DFT results

AgCu2Sn (Amm2), +0.75% biaxial strain in the (100) plane
functional: DFT (PBEsol)
volume: 15.5 Å³ per atom

ZrSSe, sheet
functional: SevenNet-0 (machine-learned potential)
lowest optical phonon at the zone centre (negative if imaginary): 117.4 cm⁻¹

GeSiO4 (Cmmm)
functional: r2SCAN meta-GGA
calculated smallest direct gap: 4.157 eV

GaY₃N₄ (P3m1, #156), at p = 4 GPa
functional: HSE06@PBE
calculated smallest direct gap: 1.891 eV